r²SCAN+rVV10 predicts that Pb1 Pt1 Se3 (Pnma) has a decomposition energy (negative if stable) of 49 meV/atom.

r2SCAN predicts that O3 Sr1 Tc1 (Imma) has a density of 6.27 g/cm^3, a decomposition energy (negative if stable) of -61 meV/atom and a cohesive energy per atom of 5.74 eV atom⁻¹.

r²SCAN+rVV10 predicts that the (211) surface of La2 Pb1 Te4 (I-42d) has a surface energy σ of 0.57 J/m2.

r²SCAN+rVV10 gives Ag3 Au3 Ge10 P12 (C2) a G of 43 GPa and a Young's modulus E of 111 GPa.

r2SCAN gives Al9 N10 Sc1 (P3m1) a hydrostatic piezoelectric coefficient dh of 0.1 pC/N, an algebraically smallest principal piezoelectric strain constant under a polar-axis field of -1.7 pC/N, a highest piezoelectric charge constant in shear of 6.7 pC/N, a max. thickness-shear k² of 5.3 % and a clamped-film sensing figure of merit of 11.6 GV/m.

r²SCAN+rVV10 predicts that RbRhS2 (R-3m) has a density of 5.05 g/cm^3, a decomposition energy (negative if stable) of -50 meV/atom and a cohesive energy per atom of 4.13 eV atom⁻¹.

r2SCAN gives AlGeF5 (P212121) a density of 3.58 g/cm^3, a decomposition energy (negative if stable) of 39 meV/atom and a cohesive energy per atom of 4.81 eV atom⁻¹.

r2SCAN predicts that the (102) surface of Al2 Ge1 Se1 (I-42d) has a surface energy σ of 0.78 J/m2.